Simulation summary

Task: estimate the LAK on r²SCAN geometries result for an In atom (bonded to 6 O; 3.70 Å from the defect) at interstitial H (charge +1; as a hydroxyl; nearest metals Ga at 2.3 Å, In at 2.5 Å, In at 2.8 Å, In at 3.1 Å and Zn at 3.2 Å) in amorphous InGaZnO4 (cooled at 3 K/ps) (remark: such values missed their lab check, which had only other elements; a learned potential made the glass).
Answer: nuclear quadrupole interaction constant C_Q(¹¹⁵In) 112 MHz